Simulation summary

At the revPBE level, orthorhombic TaNb2CN2 (space group #71) (+1.5% uniaxial strain along [010]) shows a density of states within about 0.2 eV of the Fermi level of 0.439 states/eV per atom.

According to DFT (PBE), EuGa3Al (space group I4mm) (+2.4% uniaxial strain along [001]) (remark: doubtful) has a density of states within about 0.2 eV of the Fermi level of 0.373 states/eV per atom and a spin polarisation near the Fermi level of 42.79 %.

At the DFT (LDA) level, CuIn2SnO6 (space group P-6m2) (at 20 GPa) shows a density of states within about 0.2 eV of the Fermi level of 0.256 states/eV per atom, a spin polarisation near the Fermi level of 58.83 % and a largest spin moment on one atom of 0.530 μB.

As measured, Cu (Fm-3m) has a shear modulus of 48.3 GPa (fcc), a Young's modulus of 117 GPa (hard temper), a C11 of 166.1 GPa (single crystal) and a C12 of 121.4 GPa (cubic, single crystal, 298 K). According to RPBE, Cu (space group Fm-3m) has a density of states within about 0.2 eV of the Fermi level of 0.312 states/eV per atom, a mean Fermi velocity of 10.79 10⁵ m/s, a shear modulus (Hill average) of 45.25 GPa, a Young's modulus (Hill average) of 120.8 GPa, an elastic constant C11 of 152.7 GPa and an elastic constant C12 of 105.8 GPa.

According to RPBE, cubic cesium thallium nickel fluoride (Cs2TlNiF6) (space group #225) has a density of states within about 0.2 eV of the Fermi level of 0.367 states/eV per atom, a spin polarisation near the Fermi level of 58.40 % and a largest spin moment on one atom of 0.968 μB.

At the DFT (LDA) level, monoclinic intermetallic AgCu5Sn2 (space group #6) (+1% biaxial strain in the (001) plane) shows a density of states within about 0.2 eV of the Fermi level of 0.269 states/eV per atom, an energy relative to the unstrained cell of 1.141 meV/atom and a mean in-plane stress, positive in tension of 1.327 GPa.

At the LDA (VWN) level, a 2D sheet of molybdenum zirconium tantalum sulfide (MoZrTaS6) shows a density of states within about 0.2 eV of the Fermi level of 0.659 states/eV per atom and a largest spin moment on one atom of 0.000 μB.

According to DFT (PBEsol), WGeSi (space group Cm) has a density of states within about 0.2 eV of the Fermi level of 0.158 states/eV per atom.

At the SCAN level, cubic intermetallic MgLiSn (space group #216) shows a density of states within about 0.2 eV of the Fermi level of 0.408 states/eV per atom and a mean Fermi velocity of 8.765 10⁵ m/s.

At the DFT (LDA) level, a 2D sheet of HfTaS2Te2 shows a density of states within about 0.2 eV of the Fermi level of 0.526 states/eV per atom.

At the DFT (PBE) level, Pd6Ge2Si (space group P-62m) (+1.2% biaxial strain in the (0001) plane) shows a density of states within about 0.2 eV of the Fermi level of 0.257 states/eV per atom and a mean in-plane stress, positive in tension of 1.847 GPa.

At the PW91 level, tetragonal SiTi (space group #119) shows a density of states within about 0.2 eV of the Fermi level of 0.402 states/eV per atom and a mean Fermi velocity of 3.829 10⁵ m/s.